Boltzmann equation in r2SCAN, with Ga's mass set to 27 run on GaSiO3 (P-31m), temperature: 300, mass of: Ga, mass: 27.0 finished: share of the lattice thermal conductivity that is tunnelling between modes at 300 K by the Boltzmann equation in r2SCAN, with one element's mass changed = 0.93 %, share of the heat-carrying phonons' scattering that is by four-phonon collisions at 300 K by the Boltzmann equation in r2SCAN, with one element's mass changed = 2.1 %, free path beyond which half of the heat is carried at 300 K by the Boltzmann equation in r2SCAN, with one element's mass changed = 207.3 nm, lattice thermal conductivity along a at 300 K by the Boltzmann equation in r2SCAN, with one element's mass changed = 79.64 W/(m K), lattice thermal conductivity along b at 300 K by the Boltzmann equation in r2SCAN, with one element's mass changed = 79.64 W/(m K), lattice thermal conductivity along c at 300 K by the Boltzmann equation in r2SCAN, with one element's mass changed = 34.52 W/(m K)
Boltzmann equation in r2SCAN+rVV10, with Ag's mass set to 65 run on AgAlSeS (Cc), temperature: 300, mass of: Ag, mass: 65.0 finished: share of the lattice thermal conductivity that is tunnelling between modes at 300 K by the Boltzmann equation in r2SCAN, with one element's mass changed = 16.37 %, share of the heat-carrying phonons' scattering that is by four-phonon collisions at 300 K by the Boltzmann equation in r2SCAN, with one element's mass changed = 30.2 %, free path beyond which half of the heat is carried at 300 K by the Boltzmann equation in r2SCAN, with one element's mass changed = 4.7 nm, lattice thermal conductivity along a at 300 K by the Boltzmann equation in r2SCAN, with one element's mass changed = 0.93 W/(m K), lattice thermal conductivity along b at 300 K by the Boltzmann equation in r2SCAN, with one element's mass changed = 0.84 W/(m K), lattice thermal conductivity along c at 300 K by the Boltzmann equation in r2SCAN, with one element's mass changed = 1.02 W/(m K)
Boltzmann equation in r2SCAN+rVV10, with Zn's mass set to 24.3 run on ordered Mg0.75Zn0.25S (Pmn21), temperature: 300, mass of: Zn, mass: 24.3 finished: share of the lattice thermal conductivity that is tunnelling between modes at 300 K by the Boltzmann equation in r2SCAN, with one element's mass changed = 1.62 %, share of the heat-carrying phonons' scattering that is by four-phonon collisions at 300 K by the Boltzmann equation in r2SCAN, with one element's mass changed = 13.8 %, free path beyond which half of the heat is carried at 300 K by the Boltzmann equation in r2SCAN, with one element's mass changed = 78.1 nm, lattice thermal conductivity along a at 300 K by the Boltzmann equation in r2SCAN, with one element's mass changed = 26.58 W/(m K), lattice thermal conductivity along b at 300 K by the Boltzmann equation in r2SCAN, with one element's mass changed = 25.79 W/(m K), lattice thermal conductivity along c at 300 K by the Boltzmann equation in r2SCAN, with one element's mass changed = 26.10 W/(m K)
Boltzmann equation in r2SCAN, with Se's mass set to 32 run on NaCl-type MgSe, temperature: 300, mass of: Se, mass: 32.0 finished: share of the lattice thermal conductivity that is tunnelling between modes at 300 K by the Boltzmann equation in r2SCAN, with one element's mass changed = 1.79 %, share of the heat-carrying phonons' scattering that is by four-phonon collisions at 300 K by the Boltzmann equation in r2SCAN, with one element's mass changed = 21.7 %, free path beyond which half of the heat is carried at 300 K by the Boltzmann equation in r2SCAN, with one element's mass changed = 15.0 nm, lattice thermal conductivity along a at 300 K by the Boltzmann equation in r2SCAN, with one element's mass changed = 10.93 W/(m K), lattice thermal conductivity along b at 300 K by the Boltzmann equation in r2SCAN, with one element's mass changed = 10.93 W/(m K), lattice thermal conductivity along c at 300 K by the Boltzmann equation in r2SCAN, with one element's mass changed = 10.93 W/(m K)
Boltzmann equation in r2SCAN, with Mg's mass set to 70 run on ordered MgSe0.8S0.2 (Cmc21), temperature: 300, mass of: Mg, mass: 70.0 finished: share of the lattice thermal conductivity that is tunnelling between modes at 300 K by the Boltzmann equation in r2SCAN, with one element's mass changed = 2.77 %, share of the heat-carrying phonons' scattering that is by four-phonon collisions at 300 K by the Boltzmann equation in r2SCAN, with one element's mass changed = 13.1 %, free path beyond which half of the heat is carried at 300 K by the Boltzmann equation in r2SCAN, with one element's mass changed = 114.3 nm, lattice thermal conductivity along a at 300 K by the Boltzmann equation in r2SCAN, with one element's mass changed = 8.09 W/(m K), lattice thermal conductivity along b at 300 K by the Boltzmann equation in r2SCAN, with one element's mass changed = 9.50 W/(m K), lattice thermal conductivity along c at 300 K by the Boltzmann equation in r2SCAN, with one element's mass changed = 10.47 W/(m K)